First-principles data

Formula	Space group	Functional	Remark	Formation energy referenced to the P63/mmc phases of MgWN2 and ZnWN2 [meV/atom]
ordered Mg0.75Zn0.25WN2	#12	HSE06	doubtful: it includes the strain energy of another functional's geometry	-1.308